Calculated properties

formula; system; functional; remark; result
amorphous SiO₂ surface with an OH density of 4.1 nm⁻²; "reaction Ru(C6H6)(chd) → Ru(C6H6)* + chd (Ru(C6H6)(chd) = (benzene)(1,3-cyclohexadiene)ruthenium) at a full inhibitor layer of bis(dimethylamino)dimethylsilane (bound by SiMe2(NMe2)2 + H* → SiC4H12N* + C2H7N; 2.1 per nm²), 1.45 nm² supercell, gas pressure 10 Pa"; transition-state theory on rev-vdW-DF2//r2SCAN+rVV10; "not checked against measurements; from a constrained structure, not a true saddle; includes a rearrangement of the surface; one patch of a glass that a learned potential made; the constraint may raise the top; the products lie above the transition state; the slab has a lower form; with estimated vibrations"; "log10 of the net rate per site in s⁻¹, ignoring competing reactions (150 °C) -37.9; log10 of the net rate per site in s⁻¹, ignoring competing reactions (250 °C) -30.2; log10 of the net rate per site in s⁻¹, ignoring competing reactions (350 °C) -25.3"
a-InGaZnO₄; "Ga atom (bonded to 5 O; to 4 O without the defect; 3.79 Å from the defect) at an O vacancy (charge +2; the missing O was bonded to 1 Ga and 2 Zn; nearest metals Zn at 2.0 Å, Zn at 2.0 Å, Ga at 2.6 Å, Ga at 2.9 Å and In at 3.7 Å)"; HSE06 on r2SCAN geometries; "such values missed their lab check; a learned potential made the glass; includes a lasting rearrangement of the glass; the sign means little, as η is near 1"; quadrupole coupling C_Q of ⁷¹Ga 22.9 MHz
perovskite (CaTiO₃)_8 containing 1 Ca-site La and 1 Ti-site Al; P1, one SQS, σ_ij = 0; r2SCAN+rVV10; not checked against measurements; "effective coordination number of La 9; largest displacement of La from its ideal site 0.10 Å; mean bond length of Ti 1.950 Å; shortest bond of Ti 1.906 Å; effective coordination number of Ti 6; largest displacement of Ti from its ideal site 0.06 Å"
Dy-doped tetragonal (P42/nmc) ZrO₂ with Dy on 18.8% of cation sites and compensating vacancies on 4.69% of O sites; cell and ions relaxed to zero stress, single Zr₂₆Dy₆O₆₁ SQS cell; HSE06; "not checked against measurements; the tetragonal cell is distorted, and is tetragonal only on average; nearer to cubic than to tetragonal; 4f levels left out"; computed band gap (counting any defect levels) 5.4 eV